Simulation summary

| Crystal | Space group | Functional | net magnetization [μB/atom] |
|---|---|---|---|
| EuNiSi$_{2}$ | Cmcm, no. 63 | r2SCAN | 0.00 |
| Ca$_{3}$EuBi$_{2}$O | I4mm, no. 107 | r²SCAN+rVV10 | 0.00 |